First-principles data

Eu<sub>3</sub>Dy<sub>2</sub>Si<sub>3</sub> [Fmm2, orthorhombic] by r2SCAN => V/N 26.2 Å³ per atom